When ScCoPdSn [P4/nmm, #129] is calculated with GGA-PBEsol, the magnetization M is 0.00 μ_B/atom.

We ran r²SCAN on Li<sub>6</sub>LaAs<sub>3</sub> [P1, #1] and found that its magnetization M is 0.00 μ_B/atom.

When Sc<sub>2</sub>Mn<sub>5</sub> [Cm, #8] is calculated with r²SCAN (remark: the magnetic order is undecided), the magnetization M is 0.00 μ_B/atom.

When Mn<sub>2</sub>Cu [Fddd, #70] is calculated with r²SCAN, the magnetization M is 0.00 μ_B/atom.

We ran r²SCAN on CaCuNiTe3 [Cmcm] and found that its magnetization M is 0.00 μ_B/atom.

We ran r2SCAN+U on Mn2IrO4(O2) [Pm] and found that its magnetization M is 0.62 μ_B/atom.

When KMnTe<sub>2</sub> [I-4m2, #119] is calculated with r2SCANh, the magnetization M is 1.00 μ_B/atom.

When Ta<sub>2</sub>PtSn<sub>3</sub> [Pmma, #51] is calculated with r²SCAN (remark: the magnetic order is undecided), the magnetization M is 0.02 μ_B/atom.

When Y<sub>2</sub>Fe<sub>2</sub>Pd [I4/mmm, #139] is calculated with r²SCAN, the magnetization M is 0.93 μ_B/atom.

When Cu<sub>2</sub>FeF<sub>6</sub> [Pnnn, #48] is calculated with r2SCAN+U, the magnetization M is 0.44 μ_B/atom.

When AlO(NO<sub>3</sub>) [I-4, #82] is calculated with r2SCAN+rVV10, the magnetization M is 0.00 μ_B/atom.

When LiFeRh<sub>4</sub>Al<sub>6</sub> [P4/mmm, #123] is calculated with GGA-PBEsol, the magnetization M is 0.00 μ_B/atom.

We ran r2SCAN+rVV10 on In<sub>2</sub>SiSe<sub>5</sub> [P-1, #2] and found that its magnetization M is 0.00 μ_B/atom.

When Ta3Al3Bi4 [P4/mmm] is calculated with r2SCAN+rVV10, the magnetization M is 0.00 μ_B/atom.

When MnPdGe2 [P2/m] is calculated with r²SCAN, the magnetization M is 0.00 μ_B/atom.

We ran r2SCAN+rVV10 on Bi<sub>2</sub>O(SeO<sub>3</sub>)Se [C2/m, #12] and found that its magnetization M is 0.00 μ_B/atom.

When GaCrMoTe<sub>4</sub> [P3, #143] is calculated with r2SCAN+rVV10 (remark: the magnetic order is undecided), the magnetization M is 0.47 μ_B/atom.

We ran r²SCAN on Nb<sub>2</sub>Mn<sub>4</sub>Al<sub>3</sub>C<sub>3</sub> [Cmcm, #63] and found that its magnetization M is 0.00 μ_B/atom.

When Hf4Nb2Mn7 [R-3m] is calculated with r²SCAN, the magnetization M is 0.21 μ_B/atom.

We ran r²SCAN on Sc<sub>2</sub>InO<sub>2</sub> [I4/mmm, #139] and found that its magnetization M is 0.00 μ_B/atom.

When V<sub>2</sub>MoO<sub>5</sub> [Cc, #9] is calculated with r2SCAN+U, the magnetization M is 0.12 μ_B/atom.

When Mg3V2O8 [Cmce] is calculated with r²SCAN, the magnetization M is 0.00 μ_B/atom.

We ran r2SCAN+U on CuAuCrO5 [Pnma] and found that its magnetization M is 0.00 μ_B/atom.

When Ag<sub>2</sub>CuSeO<sub>4</sub> [Fmmm, #69] is calculated with r2SCAN+rVV10, the magnetization M is 0.00 μ_B/atom.